DFT results

gaseous Nb(NH2)3, name: triamidoniobium by PBE0-D3(BJ)//ωB97X-D3(BJ) (remark: the singlet is spin-contaminated, so the true gap may differ much) => electronic energy difference (singlet minus triplet) 0.26 eV
gaseous TaBr4⁻, triplet, anion of: tantalum tetrabromide by ωB97M-V//ωB97X-D3(BJ) (remark: the singlet is spin-contaminated, so the true gap is probably about twice this) => electronic energy difference (singlet minus triplet) 0.27 eV
gaseous Ir(EtCp)(CO), name: carbonyl(ethylcyclopentadienyl)iridium by r2SCAN-D4//ωB97X-D3(BJ) (remark: the singlet is spin-contaminated, so the true gap may differ much; a ground state's spin is unsure) => electronic energy difference (singlet minus triplet) 0.08 eV
gaseous Mo(NtBu)(NH2)⁻, triplet, anion of: amido(tert-butylimido)molybdenum by r2SCAN-D4//ωB97X-D3(BJ) (remark: the singlet is spin-contaminated, so the true gap is probably about twice this) => electronic energy difference (singlet minus triplet) 0.09 eV
gaseous WH4, name: tungsten tetrahydride by ωB97M-V//ωB97X-D3(BJ) (remark: the singlet is spin-contaminated, so the true gap is probably about twice this) => electronic energy difference (singlet minus triplet) 0.40 eV
gaseous TiH⁺, triplet, cation of: titanium monohydride by ωB97M-V//ωB97X-D3(BJ) (remark: the singlet is spin-contaminated, so the true gap is probably about twice this) => electronic energy difference (singlet minus triplet) 0.48 eV
gaseous WOI2, name: diiodooxotungsten by r2SCAN-D4//ωB97X-D3(BJ) (remark: the singlet is spin-contaminated, so the true gap may differ much) => electronic energy difference (singlet minus triplet) 0.11 eV
gaseous IrO⁻, triplet, anion of: iridium monoxide by B2GP-PLYP-D3(BJ)//ωB97X-D3(BJ) (remark: the singlet is spin-contaminated, so the true gap is probably about twice this) => electronic energy difference (singlet minus triplet) 0.28 eV
gaseous Bi(OH), name: hydroxobismuth by B2GP-PLYP-D3(BJ)//ωB97X-D3(BJ) (remark: the singlet is spin-contaminated, so the true gap is probably about twice this) => electronic energy difference (singlet minus triplet) 0.29 eV
gaseous Ta(O)H, name: hydridooxotantalum by B2GP-PLYP-D3(BJ)//ωB97X-D3(BJ) (remark: the singlet is spin-contaminated, so the true gap may differ much; a ground state's spin is unsure) => electronic energy difference (singlet minus triplet) 0.04 eV
gaseous P(NH2), name: amidophosphorus by r2SCAN-D4//ωB97X-D3(BJ) (remark: the singlet is spin-contaminated, so the true gap may differ much; a ground state's spin is unsure) => electronic energy difference (singlet minus triplet) 0.05 eV
gaseous IrOF2⁻, triplet, anion of: difluorooxoiridium by ωB97M-V//ωB97X-D3(BJ) (remark: the singlet is spin-contaminated, so the true gap may differ much) => electronic energy difference (singlet minus triplet) 0.15 eV
gaseous PdCp(OH), name: (cyclopentadienyl)(hydroxo)palladium by PBE0-D3(BJ)//ωB97X-D3(BJ) (remark: a ground state's spin is unsure) => electronic energy difference (singlet minus triplet) 0.16 eV
gaseous TiOBr⁻, triplet, anion of: bromooxotitanium by PBE0-D3(BJ)//ωB97X-D3(BJ) (remark: the singlet is spin-contaminated, so the true gap is probably about twice this) => electronic energy difference (singlet minus triplet) 0.20 eV
gaseous TaCl3I⁻, triplet, anion of: trichloroiodotantalum by B2GP-PLYP-D3(BJ)//ωB97X-D3(BJ) (remark: the singlet is spin-contaminated, so the true gap is probably about twice this) => electronic energy difference (singlet minus triplet) 0.28 eV
gaseous WCp(CO)2⁻, triplet, anion of: dicarbonyl(cyclopentadienyl)tungsten by r2SCAN-D4//ωB97X-D3(BJ) (remark: a ground state's spin is unsure) => electronic energy difference (singlet minus triplet) 0.07 eV